Calculated properties

We ran TASK on an O vacancy with added NH near the interface of nitrided SiO2 on the polar faces of 4H-SiC (Si-face (0001) 4H-SiC/nitrided a-SiO₂ interface 1, 0.9 Å on the SiO₂ side) (remark: one site in one model; the passivant doesn't stay bonded at the defect; includes a wider rearrangement of the stack; the same calculation in HSE06 missed its lab check) and found that its transition level above valence band of 4H-SiC (0/-2) is 2.55 eV.